{"formula": "NH3 adsorbed on Ir(211) precovered with 9.1 NH per nm²", "case": "1.09 nm² cell", "xc": "r²SCAN+rVV10//rev-vdW-DF2", "remark": "the same calculation in rev-vdW-DF2 missed its lab check on clean surfaces", "adsorption energy (negative if bound) [eV]": -1.08, "change in adsorption energy from the clean surface (positive if weaker) [eV]": 0.55}